DFT results

Within r2SCAN meta-GGA, SrRu2As2 (I4/mmm, tetragonal) is found to have a Tc with μ* = 0.10 of 0.18 K and a Tc with μ* = 0.16 of 0.00 K. Within r2SCAN meta-GGA, Zr5Sn3N (P6_3/mcm, hexagonal) is found to have a Tc with μ* = 0.10 of 1.1 K and a Tc with μ* = 0.16 of 0.22 K. ZrTi3N4 (Pm-3m, cubic) was studied in r2SCAN meta-GGA, where its Tc with μ* = 0.10 equals 18 K and its Tc with μ* = 0.16 equals 12 K. BaZn5 (Cmcm, orthorhombic) was studied in r2SCAN meta-GGA, where its Tc with μ* = 0.10 equals 0.89 K and its Tc with μ* = 0.16 equals 0.19 K. TaRh3Al2 (P4/mmm, tetragonal) was studied in r2SCAN meta-GGA, where its Tc with μ* = 0.10 equals 0.12 K and its Tc with μ* = 0.16 equals 0.00 K. Within r2SCAN meta-GGA, Ca3Rh8B6 (Fmmm, orthorhombic) is found to have a Tc with μ* = 0.10 of 0.33 K and a Tc with μ* = 0.16 of 0.00 K. Within PBEsol with spin–orbit coupling, Zr6RuSb2 (P-62m, hexagonal) is found to have a Tc with μ* = 0.10 of 7.4 K and a Tc with μ* = 0.16 of 4.4 K. Within r2SCAN meta-GGA, Co2Pd2AsP (P4mm, tetragonal) is found to have a Tc with μ* = 0.10 of 0.00 K and a Tc with μ* = 0.16 of 0.00 K.